DFT results

We ran PBEsol on barium tin telluride (BaSn<sub>2</sub>Te<sub>3</sub>) (space group P-3m1, #164) and found that its lattice parameter along the a axis is 4.588 Å, its lattice parameter c is 11.43 Å, its calculated density is 6.040 g/cm^3, its nearest-neighbor distance averaged over all atoms is 3.227 Å and its min. internuclear distance is 3.185 Å.